Simulation summary

crystal; space group; case; method; remark; result
tetragonal dinickel boride; No. 140; -; RPBE//rev-vdW-DF2; not checked against measurements; "Gibbs formation energy at 200 °C, harmonic phonons -0.295 eV per atom; Gibbs formation energy at 300 °C, harmonic phonons -0.297 eV per atom; Gibbs formation energy at 400 °C, harmonic phonons -0.300 eV per atom"
HfF4(100) with one added HfF4 unit; -; reaction Hf(C2H5)* + 3 F* → HfF3(C2H5)(g) at the added Hf atom (originally bonded to 6 F), 1.52 nm² cell; RPBE//r2SCAN+rVV10; not checked against measurements; etch product desorption energy -0.27 eV
polar orthorhombic (Pca21) Hf0.5Zr0.5O2 with Al on 6.25% of the cation sites and compensating vacancies on 1.56% of the O sites; -; (001) film at -1% biaxial strain, one quasi-random Hf15Zr15Al2O63 cell, uniform polarization reversal with oxygen crossing the cation planes, through Pbcm; r2SCAN+rVV10; -; "mean anion displacement relative to the cations 0.744 Å; anion effective charge Z_eff averaged over its displacement -1.99 e"
gas-phase reaction PMe2(NHMe) → PMe2 + NHMe; -; -; PBE0-D3(BJ); -; "P-L bond length in the reactant (L = leaving ligand, bound through N) 1.700 Å; summed Wiberg-Mayer bond order to the departing ligand 0.95; relaxed force constant (1/compliance constant) of the scissile bond 357 N/m; net charge on the dissociating ligand in the undissociated reactant from Bader analysis -0.70 e; electronic dissociation energy with fragments kept at their geometries in the reactant 325 kJ mol⁻¹"
H-covered Si(001)-2×1, strained by −1.5% in its plane; -; reaction SiCl2(g) + H* → SiHCl2* (insertion in a surface bond) at a surface Si atom, 2.29 nm² cell; ωB97M-V//r2SCAN+rVV10; not checked against measurements; "ΔE_ads before reaction (negative if bound) -0.50 eV; overall reaction energy, from the separated reactants to the product -1.81 eV"
(0001) surface of GaN with three quarters of the outermost gallium atoms bonded to NH2 and the remainder to NH3; -; "band of the rock of NH2 bonded to Ga (mixed with the wag of NH2 bonded to Ga; the 2nd highest in wavenumber of 3 such; 4 modes per cell), 1.0 nm² cell"; DFT (PBEsol); "not checked against measurements; the slab has an unscreened polarization field; rough, from few k-points"; IIR per cell (in-plane, x + y) 230 km/mol
substitutional Na on the Ta site in amorphous Ta75Si25; -; mean over sites; RPBE on r2SCAN geometries; "not checked against measurements; a learned potential made the glass"; substitution energy with bulk Na and bulk Ta as reference states 3.09 eV
an isolated pair of neutral Os atoms; -; lowest electronic state found, relative to the separate atoms; scalar-relativistic r2SCAN; not checked against measurements; "interatomic potential energy U(r) at r = 0.45 Å 7594.0 eV; interatomic potential energy U(r) at r = 0.5 Å 5332.1 eV; interatomic potential energy U(r) at r = 0.6 Å 2694.1 eV; interatomic potential energy U(r) at r = 0.7 Å 1470.9 eV; interatomic potential energy U(r) at r = 0.8 Å 837.7 eV; interatomic potential energy U(r) at r = 0.9 Å 489.4 eV"